First-principles data

Compound; Space group; Functional; Formation energy [eV/atom]
Ti3VCN; Imm2; MACE-MPA-0 (machine-learned potential); -0.90
V2W3C2N3; P-6m2; DFT-LDA; -0.71